DFT results

tetragonal Bi2Li2O2SSe (space group P4mm)
functional: DFT-PBEsol
remark: doubtful: it includes the strain energy of another functional's geometry
formation energy per atom: -1.12 eV/atom